Calculated properties

crystal  case  theory  remark  result
Ti-doped wurtzite Al0.67Sc0.33N with Ti on 6.25% of cation sites and charge-compensating vacancies on 2.08% of cation sites  fully relaxed Al28Sc16Ti3N48 supercell, one special quasi-random structure  r2SCAN  -  ε_11^S (static, ⊥ c) 10.16; ε_33^S (static) 17.63
wurtzite BeO with Mg on 50% of the cation sites  stress-free, one quasi-random Be24Mg24O48 cell  r2SCAN  not checked against measurements  ε_11^S (static, ⊥ c) 7.55; ε_33^S (static) 10.01; ε∞ (E ⊥ c) 2.89; high-frequency relative permittivity ε_∞ along c 2.93